{"compound": "wurtzite aluminum nitride", "system": "Ta substitutional on Al", "method": "r2SCAN with HSE06 band edges", "PL FWHM (300 K, hole capture, initial charge +1) [eV]": 0.65}
{"compound": "YAgSe2", "space_group": "P2_12_12_1", "system": "F substitutional on Se, 4a site at (0.23, 0.99, 0.53)", "method": "r2SCAN with HSE06 band edges", "PL FWHM (300 K, electron capture, initial charge 0) [eV]": 0.35}
{"compound": "AgAlO2", "space_group": "P63/mmc", "system": "Ti on Al's site", "method": "r2SCAN with HSE06 band edges", "remark": "further charges may be stable", "PL FWHM (300 K, hole capture, initial charge 0) [eV]": 0.42}
{"compound": "Mg2CdZnO4", "space_group": "I-42m", "system": "Li substitutional on Zn", "method": "r2SCAN with HSE06 band edges", "remark": "further charges may be stable", "PL FWHM (300 K, electron capture, initial charge 0) [eV]": 0.57}
{"compound": "Mg3Te2Se", "space_group": "Cc", "system": "Te vacancy, site 4a at 0.39 0.25 0.64", "method": "r2SCAN+rVV10 with HSE06 band edges", "remark": "further charges may be stable", "PL FWHM (300 K, electron capture, initial charge +1) [eV]": 0.52}
{"compound": "rutile SnO2", "space_group": "P42/mnm", "system": "interstitial Cu", "method": "DD-RSH-CAM", "PL FWHM (300 K, electron capture, initial charge +3) [eV]": 0.73}
{"compound": "NZP-type SrZr4(PO4)6", "system": "Sr interstitial", "method": "r2SCAN with HSE06 band edges", "remark": "further charges may be stable", "PL FWHM (300 K, hole capture, initial charge +1) [eV]": 0.58}
{"compound": "CuMg2GaS4", "space_group": "I-42m", "system": "Cu vacancy", "method": "r2SCAN with HSE06 band edges", "remark": "further charges may be stable", "PL FWHM (300 K, electron capture, initial charge 0) [eV]": 0.28}
{"compound": "silicon diselenide", "space_group": "P2_1/c", "system": "Si interstitial", "method": "r2SCAN+rVV10 with HSE06 band edges", "PL FWHM (300 K, electron capture, initial charge +1) [eV]": 0.41}
{"compound": "Cu2B2SeS3", "space_group": "C2", "system": "Si substitutional on B", "method": "r2SCAN with HSE06 band edges", "PL FWHM (300 K, hole capture, initial charge -1) [eV]": 0.37}
{"compound": "Li5La5Si4N12", "space_group": "P-4b2", "system": "missing N atom, Wyckoff site 8i, x = 0.03, y = 0.33, z = 0.81", "method": "r2SCAN with HSE06 band edges", "PL FWHM (300 K, electron capture, initial charge +2) [eV]": 0.57}
{"compound": "ordered Sr0.5Ca0.5Se", "space_group": "P4/nmm", "system": "missing Se atom, direct coordinates 0.25 0.25 0.38, Wyckoff symbol 2c", "method": "r2SCAN+rVV10 with HSE06 band edges", "remark": "further charges may be stable", "PL FWHM (300 K, electron capture, initial charge +2) [eV]": 0.40}
{"compound": "LaBi3Se6", "space_group": "P21/m", "system": "Sn on Bi's site, site 2e at 0.6 0.25 0.15", "method": "r2SCAN+rVV10 with HSE06 band edges", "PL FWHM (300 K, electron capture, initial charge 0) [eV]": 0.27}
{"compound": "boron subphosphide", "space_group": "R-3m", "system": "S substitutional on P", "method": "r2SCAN with HSE06 band edges", "PL FWHM (300 K, hole capture, initial charge 0) [eV]": 0.37}
{"compound": "double perovskite Cs2NaErCl6", "system": "missing Cs atom", "method": "r2SCAN+rVV10 with HSE06 band edges", "remark": "further charges may be stable", "PL FWHM (300 K, electron capture, initial charge 0) [eV]": 0.77}
{"compound": "Mg5ZnO6", "space_group": "C2/m", "system": "O interstitial", "method": "r2SCAN with HSE06 band edges", "remark": "further charges may be stable", "PL FWHM (300 K, hole capture, initial charge -2) [eV]": 0.86}